wurtzite GaN with Li on 2.08% of the cation sites and Zr on 4.17% of the cation sites, stress-free, one quasi-random Ga45Zr2LiN48 cell, single domain by GGA-PBEsol (remark: the same calculation in r2SCAN+rVV10 missed its lab check) -> d33 3.8 pm/V, d31 -1.8 pm/V, d15 -3.4 pm/V, effective piezoelectric coefficient d33,f of a clamped film along c 2.71 pm/V
polar orthorhombic (Pca21) Hf<sub>0.5</sub>Zr<sub>0.5</sub>O<sub>2</sub> with La on 12.5% of the cation sites and Nb on 12.5% of the cation sites, stress-free, one quasi-random Hf12Zr12La4Nb4O64 cell, single domain, axis 1 the long one and 3 along the polarization as counted from fluorite by GGA-PBEsol (remark: not checked against measurements; uncertain, as one strain is very soft; linear only in small strains) -> d33 -19.4 pm/V, d31 -28.6 pm/V, d32 3.2 pm/V, d15 -3.9 pm/V, d24 22.2 pm/V
wurtzite AlN co-doped with Be (12.5% of cation sites) and Si (12.5% of cation sites), stress-free, one quasi-random Al36Be6Si6N48 cell, single domain by r²SCAN (remark: the same calculation in r2SCAN+rVV10 missed its lab check) -> d33 4.1 pm/V, d31 -1.7 pm/V, d15 -1.9 pm/V, effective piezoelectric coefficient d33,f of a clamped film along c 3.15 pm/V
wurtzite AlN co-doped with Mg (16.7% of cation sites) and Sn (16.7% of cation sites), stress-free, one quasi-random Al32Mg8Sn8N48 cell, single domain by HSE06 (remark: the same calculation in r2SCAN+rVV10 missed its lab check) -> d33 6.8 pm/V, d31 -2.9 pm/V, d15 -3.8 pm/V, effective piezoelectric coefficient d33,f of a clamped film along c 4.94 pm/V
wurtzite AlN doped with 6.25% B on the cation sites, stress-free, one quasi-random Al45B3N48 cell, single domain by LDA (remark: the same calculation in r2SCAN+rVV10 missed its lab check) -> d33 5.5 pm/V, d31 -2.3 pm/V, d15 -2.7 pm/V, effective piezoelectric coefficient d33,f of a clamped film along c 4.15 pm/V
wurtzite Al<sub>0.83</sub>Sc<sub>0.17</sub>N doped with 16.7% In on the cation sites, stress-free, one quasi-random Al32Sc8In8N48 cell, single domain by r²SCAN (remark: the same calculation in r2SCAN+rVV10 missed its lab check) -> d33 8.9 pm/V, d31 -3.7 pm/V, d15 -3.5 pm/V, effective piezoelectric coefficient d33,f of a clamped film along c 5.84 pm/V
polar orthorhombic HfO<sub>2</sub> (space group 29) with cation-site Lu at 18.8% and compensating O vacancies on 4.69% of the O sublattice, stress-free, one quasi-random Hf26Lu6O61 cell, single domain, axis 1 the long one and 3 along the polarization as counted from fluorite by GGA-PBEsol (remark: not checked against measurements; the polar phase is strongly distorted; a more distorted form of the stress-free polar phase is lower) -> d33 0.3 pm/V, d31 3.7 pm/V, d32 -1.5 pm/V, d15 7.0 pm/V, d24 15.8 pm/V, effective piezoelectric coefficient d33,f of a clamped film along c 0.74 pm/V
gadolinium- and gallium-doped Pca2_1 ZrO<sub>2</sub> with the two dopants on 3.12% and 3.12% of the cation sites respectively and 1.56% of the O sites vacant for charge compensation, stress-free, one quasi-random Zr30GdGaO63 cell, single domain, axis 1 the long one and 3 along the polarization as counted from fluorite by r²SCAN (remark: not checked against measurements) -> d33 -1.3 pm/V, d31 -2.6 pm/V, d32 -3.0 pm/V, d15 -2.2 pm/V, d24 11.9 pm/V, effective piezoelectric coefficient d33,f of a clamped film along c -3.05 pm/V
wurtzite AlN co-doped with Be (16.7% of cation sites) and Si (16.7% of cation sites), stress-free, one quasi-random Al32Be8Si8N48 cell, single domain by LDA (remark: the same calculation in r2SCAN+rVV10 missed its lab check) -> d33 5.1 pm/V, d31 -2.0 pm/V, d15 -2.3 pm/V, effective piezoelectric coefficient d33,f of a clamped film along c 3.90 pm/V
polar orthorhombic (Pca21) ZrO<sub>2</sub> with Al on 6.25% of the cation sites and Ta on 6.25% of the cation sites, stress-free, one quasi-random Zr28Al2Ta2O64 cell, single domain, axis 1 the long one and 3 along the polarization as counted from fluorite by GGA-PBEsol (remark: not checked against measurements) -> d33 -2.4 pm/V, d31 -5.4 pm/V, d32 -2.8 pm/V, d15 -5.4 pm/V, d24 11.7 pm/V, effective piezoelectric coefficient d33,f of a clamped film along c -4.76 pm/V
wurtzite GaN co-doped with Be (8.33% of cation sites) and Si (8.33% of cation sites), stress-free, one quasi-random Ga40Be4Si4N48 cell, single domain by GGA-PBEsol (remark: the same calculation in r2SCAN+rVV10 missed its lab check) -> d33 2.3 pm/V, d31 -1.3 pm/V, d15 -2.7 pm/V, effective piezoelectric coefficient d33,f of a clamped film along c 1.66 pm/V
wurtzite Al<sub>0.75</sub>Sc<sub>0.25</sub>N co-doped with Ca (4.17% of cation sites) and Hf (4.17% of cation sites), stress-free, one quasi-random Al32Sc12Hf2Ca2N48 cell, single domain by LDA (remark: the same calculation in r2SCAN+rVV10 missed its lab check) -> d33 24.1 pm/V, d31 -9.0 pm/V, d15 -3.3 pm/V, effective piezoelectric coefficient d33,f of a clamped film along c 12.33 pm/V